Computed values

DFT (r2SCAN) predicts that alpha-pentatantalum trisilicide has a bulk modulus of 230 GPa.

DFT (r2SCAN) predicts that a (1 0 0)-oriented surface of magnesium tetraboride [Pnma] has a surface energy of 1.90 J/m².

DFT (r2SCAN) predicts that TaMn3 [Fm-3m] has a volume of 14.9 Å³ per atom.

DFT (r2SCAN) predicts that a (01-12)-oriented surface of Mg3Rh3Ge [R-3m] has a surface energy of 1.62 J/m².

DFT (r2SCAN) gives ZrTa2B6 [P6/mmm] a bulk modulus of 291 GPa.

r2SCAN+rVV10 gives SrIn2I8 [I422] a mass that the first step gives off as I of 28.6 %.

DFT (r2SCAN) gives the (013) surface of orthorhombic TiNiSi [Pnma] (no spin) a work function of 4.41 eV.

r2SCAN+U predicts that In3VO6 [R3] has a volume of 12.1 Å³ per atom.

the RPA on formation and cohesion (on r2SCAN's orbitals) predicts that zinc blende beryllium telluride has a formation energy by the RPA of -0.567 eV per atom and a cohesive energy by the RPA of 3.27 eV per atom. Experimentally, it has a cohesive energy of 661 kJ/mol (heats of formation).

DFT (r2SCAN) predicts that Dy4NiZn [F-43m] (remark: 4f moments left out) has a net moment of 0.00 μB per atom.

derived from DFT (r2SCAN) gives orthorhombic thulium cobaltite (remark: 4f levels left out) a band gap of the r2SCAN run from which G0W0 starts of 1.13 eV.

DFT (r2SCAN) gives SrAlSi5O2N7 [P1] a shear modulus of 75 GPa and a Young's modulus of 193 GPa.